PuOI [#129], atomically thin sheet, 1L by rev-vdW-DF2 (remark: doubtful) => E_vac − EF 4.50 eV
HfTi3CN2 [#1] by r2SCAN meta-GGA (remark: doubtful) => mixing enthalpy with respect to P1 Hf4CN2 and P1 Ti4CN2 21.30 meV/atom
Ru3Co2Ni [P3m1], (11-20) surface, 7.9 Å film by DFT (PBEsol) => magnetization M 0.68 Bohr magnetons per atom
Ga7NiSb8 [#42], small pair separation by DFT (PBEsol) (remark: doubtful) => pair association energy (negative favors association) -0.196 eV
VMnRuZn [#216], Pd_Ru defect, 1 of 8 replaced by GAM (remark: doubtful) => DOS within ~0.4 eV of EF 0.698 states/eV per atom, spin polarisation in the vicinity of the Fermi level -41.95 %, net spin magnetic moment per cell 15.52 μ_B, maximum site-projected spin moment 3.122 μ_B
La2MnNiO6 [P21/c] by SevenNet-0 (machine-learned potential) => volume per atom 12.0 Å3/atom
Zn2Al2InMnS8 [#12] by PET-OMat-S (machine-learned potential) => VRH shear modulus G 36.10 GPa, aggregate Young's modulus Y (VRH) 92.78 GPa, highest Γ-point phonon frequency of the simulation cell 384.5 cm^-1, mixing enthalpy with respect to R-3m Zn2In3MnS8 and R-3m Zn2Al3MnS8 13.65 meV/atom, VRH Poisson's ratio 0.285, polycrystalline longitudinal elastic wave velocity vl 5.635 km/s
Mn2Zr2CGe2 [#139] by MACE-MPA-0 (machine-learned potential) => volume per atom 14.7 Å3/atom